DFT results

YScGe (P4/nmm) / hybrid DFT (HSE06) / elastic stiffness c33 180.0 GPa / elastic stiffness c44 57.41 GPa / polycrystalline Poisson's ratio ν (Hill average) 0.192 / polycrystalline longitudinal sound velocity 5.678 km/s / vt (polycrystal) 3.506 km/s / elastic Debye temperature θD 403.6 K
Sn3Si4Ge7 (R3m) / DFT-PBEsol / elastic stiffness c33 137.9 GPa / elastic stiffness c44 37.13 GPa / polycrystalline Poisson's ratio ν (Hill average) 0.242 / Vickers hardness predicted by an empirical model 6.066 GPa / polycrystalline longitudinal sound velocity 4.974 km/s / vt (polycrystal) 2.900 km/s
Mg2AlBiO6 (R3, rhombohedral) / DFT-PBEsol / elastic stiffness c33 231.8 GPa / elastic stiffness c44 74.28 GPa / polycrystalline Poisson's ratio ν (Hill average) 0.262 / polycrystalline longitudinal sound velocity 6.643 km/s / vt (polycrystal) 3.770 km/s / elastic Debye temperature θD 565.2 K
calcium metatantalate (P4/mmm, tetragonal) / SOGGA / elastic stiffness c33 477.4 GPa / elastic stiffness c44 53.01 GPa / polycrystalline Poisson's ratio ν (Hill average) 0.304 / polycrystalline longitudinal sound velocity 7.054 km/s / vt (polycrystal) 3.741 km/s / elastic Debye temperature θD 524.4 K